[WC] PbGe (110) surface [F-43m], 13.6 Å film: calculated electronic band gap = 0.0 eV
[GLLB-SC] zincblende cuprous bromide (110) surface, 8.1 Å film: calculated electronic band gap = 3.2 eV; vs lab value: bulk CuBr (F-43m): band gap 3.08 eV